At the DFT-r2SCAN level, Mg2Pt3B [P4332] shows a shear modulus of 51 GPa and a Young's modulus of 140 GPa. At the r2SCAN+rVV10 level, Os2VGe [Fm-3m] shows a shear modulus of 127 GPa and a Young's modulus of 334 GPa. According to DFT-r2SCAN, NaTl3Cr2V2Cl12 [P1] has a shear modulus of 5 GPa and a Young's modulus of 14 GPa. At the DFT-r2SCAN level, Co3NiAs12 [R-3] shows a shear modulus of 84 GPa and a Young's modulus of 204 GPa. According to DFT-r2SCAN, LaTa2O5N [Pnma] has a shear modulus of 90 GPa and a Young's modulus of 231 GPa. According to DFT-r2SCAN, SrPt3O6 [Cmmm] has a shear modulus of 65 GPa and a Young's modulus of 176 GPa. At the DFT-r2SCAN level, Sc7GaN7 [P3m1] shows a shear modulus of 99 GPa and a Young's modulus of 252 GPa. At the r2SCAN+rVV10 level, Zn4GeTe5 [P3m1] shows a shear modulus of 25 GPa and a Young's modulus of 64 GPa. According to r2SCAN+rVV10, Zn2InGa2As3Te2 [C2] has a shear modulus of 33 GPa and a Young's modulus of 83 GPa. At the r2SCAN+rVV10 level, In2Se5 [C2/c] shows a shear modulus of 10 GPa and a Young's modulus of 26 GPa. According to r2SCAN+U, Na3Li3Cr2F12 [Ia-3d] has a shear modulus of 26 GPa and a Young's modulus of 67 GPa. According to r2SCAN+rVV10, KNaZn2H2Te2 [P21/m] has a shear modulus of 10.6 GPa and a Young's modulus of 25.9 GPa. At the DFT-r2SCAN level, Cs2Sr3Ti4O11F2 [Fmm2] shows a shear modulus of 32 GPa and a Young's modulus of 81 GPa. According to DFT-r2SCAN, MnAu3Pb2Sn2 [P-3m1] has a shear modulus of 21 GPa and a Young's modulus of 58 GPa. At the r2SCAN+rVV10 level, Y5GaTe5 [C2/m] shows a shear modulus of 33 GPa and a Young's modulus of 80 GPa. At the r2SCAN+rVV10 level, ordered HfTe0.25Se1.75 [P3m1] shows a shear modulus of 23 GPa and a Young's modulus of 57 GPa. According to DFT-r2SCAN, NbNi5Cu2Te2 [I4/mmm] has a shear modulus of 32 GPa and a Young's modulus of 88 GPa. According to DFT-r2SCAN, Rb2B3C22 [Cmmm] has a shear modulus of 61 GPa and a Young's modulus of 149 GPa. At the DFT-r2SCAN level, GaSiO3 [P-31m] shows a shear modulus of 80 GPa and a Young's modulus of 205 GPa. According to DFT-r2SCAN, NaYNiGa3 [I-4m2] has a shear modulus of 22.7 GPa and a Young's modulus of 59.4 GPa. According to DFT-r2SCAN, PdHg2 [P4/mmm] has a shear modulus of 24 GPa and a Young's modulus of 65 GPa. According to r2SCAN+U, Sr2NiO4 [I4/mmm] has a shear modulus of 61 GPa and a Young's modulus of 155 GPa. According to DFT-r2SCAN, Co2TiSi [Fm-3m] has a shear modulus of 117 GPa and a Young's modulus of 299 GPa. According to DFT-r2SCAN, CeGd3O6 [Ia-3] has a shear modulus of 55 GPa and a Young's modulus of 145 GPa.